DFT results

Q: What does HSE06 give for Hf_Y in cubic yttrium sesquioxide [Ia-3] (on the 24d site with 6 O neighbours at a mean 2.28 Å) (remark: this charge state isn't settled)?
A: The nearest-neighbor Hf-O distance (charge state -1) is 2.08 Å and the hafnium displacement from the lattice site in the -1 charge state is 0.43 Å.

Q: What does DD-RSH-CAM give for Hf_Ti in lead zirconate titanate 50/50 (Pb2ZrTiO6) [R3m]?
A: The nearest-neighbor Hf-O distance (charge state +2) is 1.95 Å, the hafnium displacement from the lattice site in the +2 charge state is 0.36 Å, the nearest-neighbor Hf-O distance (charge state +1) is 2.02 Å, the hafnium displacement from the lattice site in the +1 charge state is 0.09 Å, the nearest-neighbor Hf-O distance (charge state 0) is 2.03 Å and the hafnium displacement from the lattice site in the 0 charge state is 0.06 Å.

Task: estimate the HSE06 result for Hf_Pb in tetragonal lead(II) titanate [P4mm].
Answer: nearest-neighbor Hf-O distance (charge state +2) 2.15 Å, hafnium displacement from the lattice site in the +2 charge state 0.26 Å, nearest-neighbor Hf-O distance (charge state +1) 2.17 Å and hafnium displacement from the lattice site in the +1 charge state 0.26 Å

Task: estimate the r²SCAN result for Hf_Si in disilicon dinitride oxide (Si2ON2) [Cmc21].
Answer: nearest-neighbor Hf-O distance (charge state +1) 1.96 Å, hafnium displacement from the lattice site in the +1 charge state 0.26 Å, nearest-neighbor Hf-O distance (charge state 0) 1.92 Å, hafnium displacement from the lattice site in the 0 charge state 0.20 Å, nearest-neighbor Hf-O distance (charge state -2) 2.03 Å and hafnium displacement from the lattice site in the -2 charge state 0.48 Å

Task: estimate the DD-RSH-CAM result for Hf_Zr in zircon-type ZrSiO4 (remark: this charge state isn't settled).
Answer: nearest-neighbor Hf-O distance (charge state +2) 2.02 Å, hafnium displacement from the lattice site in the +2 charge state 0.24 Å, nearest-neighbor Hf-O distance (charge state +1) 2.09 Å, hafnium displacement from the lattice site in the +1 charge state 0.10 Å, nearest-neighbor Hf-O distance (charge state 0) 2.14 Å and hafnium displacement from the lattice site in the 0 charge state 0.00 Å

Task: estimate the DD-RSH-CAM result for Hf on Sn's site in Zn2SnO4 [P4122] (remark: this charge state isn't settled).
Answer: nearest-neighbor Hf-O distance (charge state +2) 2.00 Å, hafnium displacement from the lattice site in the +2 charge state 0.26 Å, nearest-neighbor Hf-O distance (charge state 0) 2.02 Å and hafnium displacement from the lattice site in the 0 charge state 0.06 Å

Task: estimate the HSE06 result for Hf_Y in YAG (yttrium aluminium garnet).
Answer: nearest-neighbor Hf-O distance (charge state +1) 2.19 Å, hafnium displacement from the lattice site in the +1 charge state 0.00 Å, nearest-neighbor Hf-O distance (charge state 0) 2.25 Å and hafnium displacement from the lattice site in the 0 charge state 0.00 Å

Task: estimate the DD-RSH-CAM result for Hf_Zn in wurtzite zinc monoxide.
Answer: nearest-neighbor Hf-O distance (charge state +2) 1.95 Å and hafnium displacement from the lattice site in the +2 charge state 0.05 Å

Task: estimate the DD-RSH-CAM result for Hf_Ta in ferroelectric lithium metatantalate [R3c].
Answer: nearest-neighbor Hf-O distance (charge state +3) 1.92 Å, hafnium displacement from the lattice site in the +3 charge state 0.34 Å, nearest-neighbor Hf-O distance (charge state -1) 2.01 Å and hafnium displacement from the lattice site in the -1 charge state 0.02 Å

Q: What does HSE06 give for Hf on Si's site in α-quartz SiO2 [P3221] (remark: this charge state isn't settled)?
A: The nearest-neighbor Hf-O distance (charge state 0) is 1.91 Å, the hafnium displacement from the lattice site in the 0 charge state is 0.16 Å, the nearest-neighbor Hf-O distance (charge state -2) is 1.92 Å and the hafnium displacement from the lattice site in the -2 charge state is 0.57 Å.

Q: What does r²SCAN give for Hf on In's site in bixbyite In2O3 [Ia-3] (on the 24d site with 6 O neighbours at a mean 2.19 Å)?
A: The nearest-neighbor Hf-O distance (charge state +1) is 2.06 Å and the hafnium displacement from the lattice site in the +1 charge state is 0.01 Å.

Task: estimate the HSE06 result for Hf_Zr in m-zirconium(IV) oxide (remark: this charge state isn't settled).
Answer: nearest-neighbor Hf-O distance (charge state +2) 2.05 Å, hafnium displacement from the lattice site in the +2 charge state 0.22 Å, nearest-neighbor Hf-O distance (charge state 0) 2.06 Å and hafnium displacement from the lattice site in the 0 charge state 0.01 Å